Calculated properties

tetragonal Ba₂ZrTiO₆ (P4mm, tetragonal), started as Cm
functional: GGA-PBEsol
structural energy difference relative to the P4mm form: 0.00 meV/atom

cubic perovskite PbTiO₃, started as Pm-3m
functional: GGA-PBEsol
structural energy difference relative to the P4mm form: 15.93 meV/atom

cubic BaTiO3 (Pm-3m)
functional: SevenNet-l3i5 (machine-learned potential)
structural energy difference relative to the P4mm form: 9.40 meV/atom

orthorhombic SrTiO₃ (Amm2, orthorhombic)
functional: MACE-MPA-0 (machine-learned potential)
structural energy difference relative to the P4mm form: -0.36 meV/atom

cubic perovskite PbZrO₃, started as Pm-3m
functional: r2SCAN meta-GGA
structural energy difference relative to the P4mm form: 50.03 meV/atom

CaTiO3 (R3m)
functional: rSCAN
remark: doubtful: it includes the strain energy of another functional's geometry
structural energy difference relative to the P4mm form: 3.34 meV/atom

CuSbSe2 (P21/m)
functional: r2SCAN+rVV10
remark: doubtful: it includes the strain energy of another functional's geometry
structural energy difference relative to the P4mm form: -126.5 meV/atom